Formula	Space group	Functional	Remark	DOS near E$_F$ (about ±0.4 eV) [states/eV per atom]	Spin polarization near the Fermi level [%]	Maximum local spin moment [Bohr magnetons]
Cr1 Fe1 Si1 V1	F$\bar{4}$3m	r2SCAN meta-GGA	doubtful	0.537	-92.99	1.176